Simulation summary

Formula; Symmetry; Theory; Result
Pd₈Mn₂Ti; C2/m, no. 12; r²SCAN; "principal component of the electric field gradient at the titanium site 0.84 ×10²¹ V/m²; asymmetry parameter of the electric field gradient at Ti 0.89; magnitude of the Ti quadrupole coupling constant 5.04 MHz; highest ν_NQR(Ti) 0.989 MHz; principal component of the electric field gradient at the manganese site -1.27 ×10²¹ V/m²; asymmetry parameter of the electric field gradient at Mn 0.92"
PdAu4Zn3; I4/mmm; r²SCAN; "principal component of the electric field gradient at the palladium site -4.70 ×10²¹ V/m²; asymmetry parameter of the electric field gradient at Pd 0.00; magnitude of the Pd quadrupole coupling constant 75.1 MHz; highest ν_NQR(Pd) 22.5 MHz"